compound	case	theory	remark	harmonic vibrational frequency [1/cm]
OH-terminated α-cristobalite SiO2(101) with 4.9 single Si-OH groups per nm²	band of the bend of OH bonded to Si (mixed with the Si-O stretch of OH bonded to Si; motion of the slab's own bonds; the lower in wavenumber of 2 such; one mode per cell) at the reacting site before the step O-SiMe3* + Si2Cl6 → O-Si(SiCl3)Cl2* + SiMe3Cl (earlier: SiMe3(NMe2) binds at O-H and loses NMe2 as HNMe2; SiCl3 = trichlorosilyl), cell area 1.6 nm²	rev-vdW-DF2	such values missed their lab check in r2SCAN+rVV10	865